Compound; System; Theory; Remark; Result
O vacancy with added Cl near the interface of nitrided SiO2 on the polar faces of 4H-SiC; 0.9 Å into the amorphous SiO2 from interface 1, the Si face, (0001), of 4H-SiC against nitrided SiO2; DFT-r2SCAN; "one site in one model; not checked against measurements"; "defect passivation energy (products minus reactants) for a molecular Cl2 reservoir, with E_F midway between the VBM and CBM of 4H-SiC -1.79 eV; passivation reaction energy (negative if exothermic) from HCl, releasing 1/2 H2, Fermi level at mid-gap of 4H-SiC -0.82 eV"
indium dangling bond with two P neighbours and one O neighbour plus an added Cl atom, near a HfO2/InP(001) (In-terminated) interface; 1.0 Å into the InP from interface 2, the lower cation-terminated (001) face of InP against HfO2; DFT-HSE06; "one site in one model; the site was built around H, so may be tight; a lower structure may be missing; the passivant also bonds to other atoms; not checked against measurements"; "passivation reaction energy relative to Cl2 molecules, with the Fermi level at InP midgap (negative if exothermic) -0.95 eV; passivation ΔE (exothermic negative) for reaction with HCl giving off 1/2 H2, Fermi level at gap center of InP 0.03 eV"